Simulation summary

## a-La2Hf2O7, reaction Hf-O + H2 → Hf-H + H-O of one molecule with one Hf-O bond, at one 1.98 Å bond picked for a low transition state, with the attacked Hf bonded to 6 O, and the leaving O to 1 Hf and 2 La at angles of 106° and 128° to the bond, with the molecule beside it, before it reacts
r2SCAN+rVV10 results
remark: a learned potential made the glass
net Bader charge of the hafnium atom under attack: 2.57 e
net atomic charge of the leaving O from Bader analysis: -1.33 e
Bader charge on the attacking H atom of the molecule: -0.02 e
partial charge (Bader) on the transferred H: -0.02 e